formula; space group; case; method; remark; ionization potential [eV]
Cs2LiSb(0 1 0) slab; Cmcm; 8.7 Å thick; HSE06; -; 1.64
Mo2S2SeTe; C2/m; two-dimensional structure, 1 monolayer; rVV10; doubtful; 5.20
uranyl metaborate; -; Zn-on-B substitution in a sheet, 1 out of 6; PBEsol; doubtful; 7.75
VBiO3(1 0 0) slab; Pnma; 8.4 Å thick; r2SCAN+rVV10; -; 4.06